First-principles data

GGA-PBEsol predicts that a neutral La antisite on the Al site (site 2 of 2) in LaBiAl2O6 (R3, no. 146) (40-atom supercell, referenced to the pure elements) has a formation energy of 4.38 eV.
GGA-PBEsol gives a neutral Xe interstitial defect in BaCa6Mg2 (P4/mmm, no. 123) (36-atom supercell, referenced to the pure elements) a formation energy of 1.94 eV.
GGA-PBEsol predicts that a neutral vacancy on the Ga sublattice (site 1 of 3) in Ba2AgGa4Ge3 (P-4m2, no. 115) (30-atom supercell, referenced to the pure elements) has a formation energy of 0.27 eV.
vdW-DF2 gives a neutral Si interstitial in Mg2SiO4 (I-42d, no. 122) (56-atom supercell, referenced to the pure elements) (remark: doubtful: it includes the strain energy of another functional's geometry) a formation energy of 6.85 eV.
r2SCAN+D3(BJ)-ATM gives a neutral F vacancy in SrZnSbF (P4/nmm) (32-atom cell, from the pure elements) a formation energy of 6.60 eV.
r2SCAN+rVV10 gives a neutral Te vacancy in MoSeTe (P63mc) (24-atom cell, from the pure elements) a formation energy of 2.65 eV.
optB86b-vdW predicts that a neutral Mn antisite on the vanadium site in Ti3VMn4 (P4/mmm, no. 123) (32-atom supercell, referenced to the pure elements) (remark: doubtful: it includes the strain energy of another functional's geometry) has a formation energy of 0.62 eV.
SCAN+rVV10 gives a neutral Te antisite on the Se site (site 3 of 3) in ordered Mg0.4Zn0.6Se0.6Te0.4 (Cm, no. 8) (30-atom supercell, referenced to the pure elements) (remark: doubtful: it includes the strain energy of another functional's geometry) a formation energy of 0.94 eV.
GGA-PBEsol gives a neutral Li interstitial in PbRuTeO6 (P312) (27-atom cell, from the pure elements) a formation energy of -2.37 eV.
r²SCAN gives a neutral vacancy on the Sb sublattice in Sr5Ge2Sb (Fmmm, no. 69) (32-atom supercell, referenced to the pure elements) a formation energy of 3.86 eV.
OFR2 gives a neutral vacancy on the Al sublattice in RuCo2NiAl4 (P4/mmm, no. 123) (32-atom supercell, referenced to the pure elements) (remark: doubtful: it includes the strain energy of another functional's geometry) a formation energy of 3.55 eV.
HSE predicts that a neutral Mo antisite on the Cr site in Mo7Cr (R-3m, no. 166) (32-atom host supercell, Cr-rich regime) (remark: doubtful: it includes the strain energy of another functional's geometry) has a formation energy of -1.64 eV.
GGA-PBEsol predicts that a neutral Ge-on-Mg antisite in MgRuCoGe (F-43m) (32-atom cell, from the pure elements) has a formation energy of -1.15 eV.
HSE predicts that a neutral vacancy on the O sublattice (site 1 of 4) in RbAuS2O8 (P-1, no. 2) (36-atom supercell, referenced to the pure elements) has a formation energy of 1.39 eV.
OFR2 gives a neutral La interstitial in La5Ag2In (I4/mcm, no. 140) (32-atom supercell, referenced to the pure elements) (remark: doubtful: it includes the strain energy of another functional's geometry) a formation energy of 0.65 eV.
vdW-DF2 predicts that a neutral O interstitial in LiLa2FeO6 (R-3) (40-atom cell, from the pure elements) (remark: not the ground state; doubtful: it includes the strain energy of another functional's geometry) has a formation energy of 2.49 eV.